{"compound": "InS", "space_group": "P-6m2", "method": "r2SCAN and r2SCAN+rVV10", "largest component of the Pockels tensor [pm/V]": 2.77, "max. electro-optic FOM (n³r) [pm/V]": 45.4, "largest electro-optic n³r normalised to the permittivity along the field [pm/V]": 4.62}
{"compound": "ScAlCO", "space_group": "P63mc", "system": "electrons", "method": "r2SCAN+SOC", "thermoelectric power (TEP) at 900 K with doping of 1e+18 per cubic centimetre [μV/K]": -742, "thermoelectric power (TEP) at 900 K with doping of 1e+19 per cubic centimetre [μV/K]": -545, "thermoelectric power (TEP) at 900 K with doping of 1e+20 per cubic centimetre [μV/K]": -349, "thermoelectric power (TEP) at 900 K with doping of 1e+21 per cubic centimetre [μV/K]": -167}
{"compound": "PdSiSeS2", "space_group": "C2/m", "method": "r2SCAN+rVV10", "rms displacement of Pd along the a axis at 298 K [Å]": 0.130, "RMS atomic displacement (Pd, b axis, 298 K) [Å]": 0.084, "square root of the c-axis mean-square displacement (MSD) of Pd at 298 K [Å]": 0.104, "rms displacement of Si along the a axis at 298 K [Å]": 0.134, "RMS atomic displacement (Si, b axis, 298 K) [Å]": 0.084, "square root of the c-axis mean-square displacement (MSD) of Si at 298 K [Å]": 0.106}
{"compound": "ordered Mg0.125Zn0.875O", "space_group": "Cm", "method": "r2SCAN meta-GGA", "constant-volume specific heat capacity at 298 K [J/g·K]": 0.517}
{"compound": "wurtzite CdTe", "space_group": "P63mc", "method": "r2SCAN+SOC", "remark": "The undoped crystal's own electrons and holes change the coefficient by 10 μV/K or more up to 10¹⁸ per cm³ at 900 K, and the second set's often at heavier doping and lower temperature too. Those values hang on the gap, and on giving electrons and holes the same relaxation time. r2SCAN usually makes a gap too narrow. HSE06 gives these bands a gap of 1.32 eV", "undoped electrical conductivity over relaxation time along the a axis at 600 K [×10¹⁸ per Ω m s]": 0.00017, "undoped electrical conductivity over relaxation time along the a axis at 900 K [×10¹⁸ per Ω m s]": 0.0081, "σ_cc/τ at zero doping and T = 600 K [×10¹⁸ per Ω m s]": 0.00019, "σ_cc/τ at zero doping and T = 900 K [×10¹⁸ per Ω m s]": 0.0091}
{"compound": "Pb3AlF9·H2O", "space_group": "P-1", "method": "r2SCAN meta-GGA", "one-dimensional rms displacement of Pb atoms at 298 K [Å]": 0.116, "one-dimensional rms displacement of Al atoms at 298 K [Å]": 0.096, "one-dimensional rms displacement of O atoms at 298 K [Å]": 0.130, "one-dimensional rms displacement of H atoms at 298 K [Å]": 0.179, "one-dimensional rms displacement of F atoms at 298 K [Å]": 0.146}
{"compound": "Ca2MnO7V", "space_group": "Cm", "method": "HSE06 hybrid DFT", "electronic contribution to the dielectric constant": 3.48, "optical refractive index": 1.86, "optical anisotropy Δn": 0.081, "sub-bandgap reflectance": 0.091, "clamped-ion polarisability [Å³ per formula unit]": 17.2}
{"compound": "Ca3GaN3", "space_group": "P6_3/m", "method": "r2SCAN meta-GGA", "volume [A^3/atom]": 16.0}